Computed values

formula  space group  system  theory  remark  ionization energy [eV]
GeTe  P3m1  sheet, 3 layers  r2SCAN+rVV10  doubtful  4.8
tetragonal Na2MgSnSe4(100) surface  I-4  17.2 Å thick  HISS  -  6.7
monoclinic Si2CGe(100) surface  C2  6.9 Å thick  DFT (LDA)  -  5.0
Li2BaGeO4  I-42m  (100) surface, 8.1 Å film  r2SCAN+D3(BJ)-ATM  -  6.1